Crystal	Symmetry	Method	Remark	Energy difference ΔE with respect to the P1 arrangement having 58% dissimilar-atom pairs [meV/atom]
ordered RhAl₀.₆₂₅Ga₀.₃₇₅	R3, No. 146	WC	doubtful: it includes the strain energy of another functional's geometry	-0.533